We ran PBE on the (001) orthorhombic ZrSi2 surface (Fddd) (6.7 Å thick layer) (remark: doubtful: it includes the strain energy of another functional's geometry) and found that its specific surface energy is 1.70 J/m^2.
We ran PBEsol on the (100) orthorhombic Ti2IrNiSi2 surface (Pmn21) (5.6 Å thick layer) and found that its specific surface energy is 2.75 J/m^2.
When the (100) antiferrodistortive SrTiO3 surface (5.5 Å thick layer) is calculated with rev-vdW-DF2 (remark: doubtful: it includes the strain energy of another functional's geometry), the specific surface energy is 1.19 J/m^2.
When the (010) surface of In2AlAs2Sb (Imm2) (8.6 Å film) is calculated with rSCAN (remark: doubtful: it includes the strain energy of another functional's geometry), the specific surface energy is 0.58 J/m^2.
We ran PBE on the (100) orthorhombic NaTaO3 surface (Cmcm) (10.8 Å thick layer) and found that its specific surface energy is 0.29 J/m^2.
We ran MACE-MPA-0 (machine-learned potential) on the (100) orthorhombic HfGeO4 surface (Cmmm) (6.5 Å thick layer) and found that its specific surface energy is 0.51 J/m^2.
We ran PBE on the (001) orthorhombic Mg2ZnO3 surface (Immm) (13.6 Å thick layer) and found that its specific surface energy is 2.00 J/m^2.
We ran LDA on the (010) orthorhombic MgSiN2 surface (9.7 Å thick layer) (remark: doubtful: it includes the strain energy of another functional's geometry) and found that its specific surface energy is 2.34 J/m^2.
When the (001) orthorhombic TiNiGe surface (Pnma) (14.1 Å thick layer) is calculated with vdW-DF-C09 (remark: doubtful: it includes the strain energy of another functional's geometry), the specific surface energy is 2.89 J/m^2.
We ran PET-OMat-S (machine-learned potential) on the (110) bcc In surface (5.4 Å thick layer) and found that its specific surface energy is 0.31 J/m^2. When In (I4/mmm) is measured, the mean surface energy is 0.674 J/m² (high temperature, near melting point).
We ran LDA on the (100) orthorhombic TaWO4 surface (Cmmm) (10.5 Å thick layer) (remark: doubtful: it includes the strain energy of another functional's geometry) and found that its specific surface energy is 1.78 J/m^2.
When the (11-20) rhombohedral In2Ga3As5 surface (R3m) (8.2 Å thick layer) is calculated with PBE (remark: doubtful: it includes the strain energy of another functional's geometry), the specific surface energy is 0.43 J/m^2.
When the (010) monoclinic BaAu2PbO4 surface (C2/m) (3.8 Å thick layer) is calculated with r2SCAN (remark: doubtful: it includes the strain energy of another functional's geometry), the specific surface energy is 0.40 J/m^2.
We ran PBE on the (101) tetragonal NiIn2 surface (I4/mcm) (4.2 Å thick layer) and found that its specific surface energy is 0.72 J/m^2.
We ran PBE on the (111) face-centered cubic Co surface (18.3 Å thick layer) and found that its specific surface energy is 2.06 J/m^2. When Co (Fm-3m) is measured, the mean surface energy is 2.282 J/m² (high temperature, near melting point).
We ran r²SCAN+rVV10 on the (100) tetragonal LaRhGe3 surface (I4mm) (4.4 Å thick layer) (remark: doubtful: it includes the strain energy of another functional's geometry) and found that its specific surface energy is 1.25 J/m^2.